First-principles data

formula  functional  remark  result
trigonal CaMg$_2$Sb$_2$(0001)/tetragonal SnO$_2$(100) interface  r2SCAN+rVV10 with HSE06 band edges  -  hole barrier from CaMg$_2$Sb$_2$ into SnO$_2$ 3.36 eV; electron barrier from SnO$_2$ into CaMg$_2$Sb$_2$ 1.69 eV
cubic ZrO$_2$(111)/trigonal HfS$_2$(0001) interface  r2SCAN+rVV10 with HSE06 band edges  -  hole barrier from ZrO$_2$ into HfS$_2$ -0.420 eV; electron barrier from HfS$_2$ into ZrO$_2$ 2.73 eV
cubic SrMg(111)/tetragonal SrAu$_2$O$_4$(100)  r2SCAN+rVV10 with HSE06 band edges  this method failed a lab check: a barrier's change between two metals on one substrate  φ$_{Bn}$ 0.277 eV; φ$_{Bp}$ 2.85 eV
orthorhombic Pb$_2$OClF(001)/cubic PbS(100) interface, lattice match 2  r2SCAN+rVV10 with HSE06 band edges  -  hole barrier from Pb$_2$OClF into PbS -2.42 eV; electron barrier from PbS into Pb$_2$OClF 0.469 eV